We ran rev-vdW-DF2//r2SCAN+rVV10 on the reaction Cl(g) → Cl(surface) on Cl adsorbed on clean In0.5Ga0.5As(110), coverage 4.1 nm⁻² (simulation cell with a 1.46 nm² cross-section parallel to the surface) (remark: r2SCAN+rVV10 missed its lab check on metals; a rebuilt layer, which a real surface needn't reach; the alloy is an ordered stand-in) and found that its mean reaction energy (from zero up to this coverage) is -3.14 eV.

When a surface Si atom (bonded to 3 Ge, and to F of the adsorbate; 0.5 Å below the adsorbate-free surface's top heavy atom) beside reacted BF3 (split into BF2 (on Ge) and F (on Si)) on pristine Si0.5Ge0.5(100) with buckled dimers in a p(2×2) arrangement (areal coverage of 0.82 per square nanometer) is calculated with PBEsol ΔSCF on r2SCAN+rVV10 geometries (remark: its lab check passed, but had no case like this; one random arrangement of the alloy; other products may be lower), the core-level Si 2p3/2 binding energy (from the vacuum level of the adsorbate-free surface, calibrated to one measured line) is 105.26 eV and the core-level Si 2p3/2 binding-energy shift (relative to the substrate's own line) is 0.97 eV.

When a complex of substitutional carbon and substitutional nitrogen in Ge-I (total magnetic moment 1 μB for q = 0 and 0 μB for q = -1) is calculated with HISS (remark: such values missed their lab check), the vertical emission energy if radiative (electron capture at charge 0) is 0.30 eV, the vertical photoionization energy (electron release from charge -1) is 0.64 eV, the vertical emission energy if radiative (hole capture at charge -1) is 0.42 eV and the vertical photoionization energy (hole release from charge 0) is 0.76 eV.

We ran rev-vdW-DF2 with HSE06 band edges on a strontium substitutional on aluminum in CuAu-ordered GaAlAs2 (#115) (ordered compound, μi set to the pure elements) (remark: not converged with the cell's size; not checked against measurements) and found that its formation energy with Fermi level in mid gap is 1.37 eV and its most stable charge with Fermi level in mid gap is -1 e.

When gaseous VCl3(OtBu) (name: (tert-butoxo)trichlorovanadium) is calculated with ωB97M-V//ωB97X-D3(BJ) (remark: not checked against measurements; far from the other functionals), the vertical ionization energy is 8.94 eV and the anion vertical detachment energy is 4.00 eV.

We ran rev-vdW-DF2 on O3 adsorbed on Ir(111) precovered with 2.9 CH2CHCH2 per nm² (1.03 nm² cell) (remark: this method missed its lab check on clean surfaces; an adsorbed state may be short-lived; it may split as it lands) and found that its adsorption energy (negative if bound) is -2.97 eV.

When the reaction O(g) → O(surface) on diamond(100)-(2×1), with one H on each dimer atom, after adsorbing 15.8 O per nm² (simulation cell with a 1.01 nm² cross-section parallel to the surface) is calculated with HSE06//r2SCAN+rVV10 (remark: r2SCAN+rVV10 missed its lab check on metals), the mean reaction energy (from zero up to this coverage) is -4.30 eV.

We ran HSE06-D3(BJ)//r2SCAN+rVV10 on the reaction O-AlCl2* + H2O → O-AlCl(OH)* + HCl (co-reactant's ligand exchange; following O-H* + AlCl3 → O-AlCl2* + HCl; the grafted Al is bonded to one O and one OH of the surface) on amorphous HfO2 with 6.7 OH per nm² (1.19 nm² cell) (remark: not checked against measurements; one patch of a glass that a learned potential made) and found that its adsorption energy before reaction (negative if bound) is -0.85 eV, its reaction energy (from the separated reactants to the separated products) is 0.48 eV, its reaction energy (from the separated reactants to the separated products, at the best site found) is 0.44 eV, its reaction energy (from the separated reactants to the adsorbed products, before desorption) is 0.04 eV and its desorption energy of the gaseous product is 0.44 eV.

We ran DFT-r2SCAN on diffusion of the pair of substitutional Mo and a vacancy on Al sites along the Σ3 (111)[1-10] symmetric tilt grain boundary in CsCl-type IrAl (remark: not checked against measurements) and found that its migration barrier (along [1-10]) is 2.14 eV and its migration barrier (along [11-2]) is 2.14 eV.

When an ordered monolayer of the silanetriol C6H3F5O3Si (O-H* + R-Si(OH)3 → O-Si(OH)2R* + H2O, R = pentafluorophenyl) on β-Si3N4(0001) surface bearing 6.0 OH and 6.0 NH per square nanometer is calculated with BEEF-vdW on rev-vdW-DF2 geometries (remark: not checked against measurements; the silanes aren't cross-linked; the uncoated surface has a lower, rebuilt form; a small difference, which magnifies errors), the reaction energy per added molecule (on going from 2.00 to 4.00 per nm², negative if favourable) is 0.3 eV.

We ran DFT-r2SCAN on a Ga atom (bonded to 4 O; 3.23 Å from the defect) at interstitial H (charge -1; as a hydroxyl; nearest metals Zn at 2.5 Å, Zn at 2.5 Å, Zn at 2.5 Å, Zn at 2.8 Å and Ga at 3.2 Å) in a-In–Ga–Zn–O with cation ratio In:Ga:Zn = 1:1:4 (remark: such values missed their lab check; a learned potential made the glass; it may ionize in a larger cell; metals trap two of the electrons, and in HSE06 such forms are almost never as stable as charge +1) and found that its quadrupole coupling C_Q of ⁷¹Ga is 6.7 MHz and its field-gradient asymmetry η is 0.79.

When (CH3)2NH adsorbed on the clean Ag(111) surface (adsorbed as the whole molecule, 0.87 per square nanometre) is calculated with rev-vdW-DF2 (remark: the same calculation in r2SCAN+rVV10 missed its lab check), the adsorption energy (negative if bound) is -0.70 eV.

When a complex of an aluminum substitutional on hafnium and a tungsten substitutional on hafnium in HfZrO4 (#7) (polar orthorhombic phase, Hf and Zr in alternate (001) planes, charge -1, spin 1, about C1 symmetry, nucleus: Hf with 7 O at 2.05 to 2.26 Å, 3.54 Å from the atom with the most spin) is calculated with DFT-HSE06 (remark: hardly checked against measurements for such a metal; the isotropic part lacks core polarization), the isotropic ¹⁷⁷Hf hyperfine coupling a is 3.77 MHz and the axial ¹⁷⁷Hf hyperfine coupling b (A∥ = a + 2b) is 0.25 MHz.

We ran DFT-r2SCAN on an iron substitutional on hafnium in zircon-type HfSiO4 (total spin moment of 7 μB in the +1 charge state and 6 μB in the 0 charge state, with a metastable structure in the 0 charge state) (remark: one charge would lose its carrier to a band; depends on the cell's size; this method missed its lab check) and found that its transition level above valence band (+1/0) is -0.16 eV and its transition level below conduction band (+1/0) is 6.15 eV.

We ran DD-PBE0 on HSE06 geometries on a complex of a gallium-on-arsenic antisite defect and an oxygen substitutional on arsenic in zincblende GaAs (#216) (charge 0, spin 1/2, about C1 symmetry, nucleus: As with 4 Ga at 2.46 to 2.52 Å, 3.77 Å from the atom with the most spin) (remark: the isotropic part lacks core polarization) and found that its isotropic ⁷⁵As hyperfine coupling a is 59.6 MHz and its axial ⁷⁵As hyperfine coupling b (A∥ = a + 2b) is 26.4 MHz.

We ran DFT-r2SCAN on RuAl (CsCl prototype), Σ3 (111)[1-10] symmetric tilt grain boundary, Ta on Ru site (A = 0.62 nm² per solute) (remark: not checked against measurements; the fracture surfaces are metastable) and found that its Rice-Wang change in the work of separation per solute atom (negative if embrittling) (solute at its most stable site on either fracture surface) is -0.75 eV, its change in the work of separation per area (solute at its most stable site on either fracture surface) is -0.19 J/m² and its free-surface segregation energy from a substitutional site in bulk RuAl (negative if bound) (solute at its most stable site on either fracture surface) is -1.20 eV.